{"formula": "clean C54-TiSi₂(001)", "case": "surface Ti atom (bonded to 8 Si, and to O of the adsorbate; 0.1 Å above the adsorbate-free surface's top heavy atom) beside intact adsorbed O2, coverage 0.64 × 10¹⁴ cm⁻²", "xc": "PBEsol ΔSCF on r2SCAN+rVV10 geometries", "remark": "its lab check passed, but had no case like this; the thin slab distorts; the surface is metastable, as it has a lower form; at best metastable, as a reacted form is lower", "Ti 2p3/2 core-level shift with respect to the substrate line [eV]": 0.77}
{"formula": "bare, unpassivated (100) TiN", "case": "surface Ti atom (bonded to 5 N, and to O of the adsorbate; 0.1 Å below the adsorbate-free surface's top heavy atom; one of 4 alike) beside intact adsorbed Mo(CO)6, coverage 0.86 × 10¹⁴ cm⁻²", "xc": "PBEsol ΔSCF on r2SCAN+rVV10 geometries", "remark": "its lab check passed, but had no case like this", "Ti 2p3/2 core-level shift with respect to the substrate line [eV]": 0.16}